First-principles data

r²SCAN+rVV10 predicts that a top Zn atom (originally bonded to 4 F and 1 O) carrying 2 CO on fluorinated (10-10) facet of wurtzite-phase ZnO carrying 11.9 F per square nanometre (1.34 nm² supercell) (remark: a state may be metastable; the surface is metastable, as it has a lower form) has a Bader atomic charge of Zn of 1.36 e, a total Bader charge of the ligands of 0.17 e, an outward displacement of the Zn atom of 1.36 angstrom, a shortest bond length between the Zn atom and the surface of 1.94 angstrom and a no. of Zn-surface bonds left of 3.